Computed values

- hexagonal ordered Zr₀.₅Ti₀.₅Te in P6̄m2, 3/3 SL: DFT (r2SCAN) reflectivity at 589 nm 44.61 %, real refractive index (589 nm) 3.465, k at 589 nm 2.256, real refractive index (193 nm) 1.855, k at 193 nm 2.143
- hexagonal KBaSb in P6₃/mmc: vdW-DF-C09 calculated band gap 0.30 eV
- TaVNi6 in Pmm2, 1 + 1 superlattice: DFT (PBEsol) near-Fermi-level density of states (DOS, window half-width ≈ 0.4 eV) 0.759 states/eV per atom
- monoclinic Ir₃SiGe in P2/m, 1/1 SL: hybrid DFT (HSE06) near-Fermi-level density of states (DOS, window half-width ≈ 0.4 eV) 0.174 states/eV per atom
- orthorhombic Ba₂Au₂In in Immm: DFT (r2SCAN) calculated band gap 0.00 eV
- orthorhombic WRh₂Ni in Amm2: PET-OMat-S (machine-learned potential) compression modulus 268 GPa
- orthorhombic Ni₃Pd₃Sn₂ in Pmm2, 1/1 SL: optB88-vdW near-Fermi-level density of states (DOS, window half-width ≈ 0.4 eV) 0.722 states/eV per atom
- Cr4CoRh in F-43m, 1 + 1 superlattice: SCAN (remark: doubtful: it includes the strain energy of another functional's geometry) ΔHf 0.34 eV atom⁻¹